[ωB97X-D3(BJ)] gaseous InOF⁺, doublet, cation of: fluorooxoindium: zero-point energy = 0.105 eV
[ωB97X-D3(BJ)] gaseous NFCl2⁺, doublet, cation of: dichlorofluoroamine: zero-point energy = 0.232 eV
[ωB97X-D3(BJ)] gaseous NbCl5(AsH3)⁺, doublet, in loosely held pieces, cation of: (arsine)pentachloroniobium (remark: DFT may falsely share the charge between the ion's pieces): zero-point energy = 0.856 eV
[ωB97X-D3(BJ)] gaseous ClOF⁻, doublet, anion of: fluorooxochlorine: zero-point energy = 0.084 eV
[ωB97X-D3(BJ)] gaseous SbI, name: antimony monoiodide: zero-point energy = 0.014 eV, harmonic wavenumber = 232 cm-1
[ωB97X-D3(BJ)] gaseous MoCl(CO)⁻, quintet, anion of: carbonylchloromolybdenum: zero-point energy = 0.218 eV, lowest harmonic wavenumber = 50 cm-1, highest harmonic wavenumber = 1851 cm-1
[ωB97X-D3(BJ)] gaseous MoHF3⁺, doublet, cation of: trifluorohydridomolybdenum: zero-point energy = 0.377 eV, lowest harmonic wavenumber = 47 cm-1, highest harmonic wavenumber = 2132 cm-1
[ωB97X-D3(BJ)] gaseous Zn(NMe2)2⁺, doublet, cation of: bis(dimethylamido)zinc: zero-point energy = 4.436 eV
[ωB97X-D3(BJ)] gaseous Al(Me-amd), name: (N,N'-dimethylacetamidinato)aluminium: zero-point energy = 3.573 eV
[ωB97X-D3(BJ)] gaseous ZrEt⁻, triplet, anion of: ethylzirconium: zero-point energy = 1.672 eV, lowest harmonic wavenumber = 103 cm-1, highest harmonic wavenumber = 3077 cm-1
[ωB97X-D3(BJ)] gaseous AlH(NMe2)⁺, singlet, cation of: (dimethylamido)hydridoaluminium: zero-point energy = 2.438 eV
[ωB97X-D3(BJ)] gaseous Mo(CO)6⁻, doublet, anion of: hexacarbonylmolybdenum: zero-point energy = 1.266 eV
[ωB97X-D3(BJ)] gaseous SnMe3Cl⁺, doublet, cation of: chlorotrimethyltin: zero-point energy = 2.929 eV
[ωB97X-D3(BJ)] gaseous RhBr3⁻, quartet, anion of: rhodium tribromide (remark: a ground state's spin is unsure): zero-point energy = 0.052 eV
[ωB97X-D3(BJ)] gaseous MoOCl(OiPr)⁻, doublet, anion of: chloro(isopropoxo)oxomolybdenum: zero-point energy = 2.766 eV
[ωB97X-D3(BJ)] gaseous AlH(NMe2)⁻, singlet, anion of: (dimethylamido)hydridoaluminium: zero-point energy = 2.359 eV
[ωB97X-D3(BJ)] gaseous MoH6⁻, doublet, anion of: molybdenum hexahydride: zero-point energy = 1.035 eV, lowest harmonic wavenumber = 334 cm-1, highest harmonic wavenumber = 1944 cm-1
[ωB97X-D3(BJ)] gaseous AsH2Cl⁻, doublet, anion of: chloroarsine: zero-point energy = 0.389 eV
[ωB97X-D3(BJ)] gaseous ZrCl3(OAc), name: (acetato)trichlorozirconium: zero-point energy = 1.511 eV
[ωB97X-D3(BJ)] gaseous Co(CO)3(NO)⁺, doublet, cation of: tricarbonyl(nitrosyl)cobalt: zero-point energy = 0.825 eV
[ωB97X-D3(BJ)] gaseous Ir(PMe3)⁻, singlet, anion of: (trimethylphosphine)iridium (remark: a ground state's spin is unsure; more diffuse functions might bind the anion more; the ion is at best metastable): zero-point energy = 3.103 eV
[ωB97X-D3(BJ)] gaseous [(ZnBr2)2]⁺, doublet, cation of: zinc dibromide dimer: zero-point energy = 0.108 eV, lowest harmonic wavenumber = 14 cm-1, highest harmonic wavenumber = 370 cm-1
[ωB97X-D3(BJ)] gaseous RuMeF, name: fluoro(methyl)ruthenium: zero-point energy = 0.973 eV, lowest harmonic wavenumber = 29 cm-1, highest harmonic wavenumber = 3108 cm-1
[ωB97X-D3(BJ)] gaseous BCl2(OtBu)⁻, doublet, anion of: (tert-butoxy)dichloroborane (remark: the ion is at best metastable): zero-point energy = 3.576 eV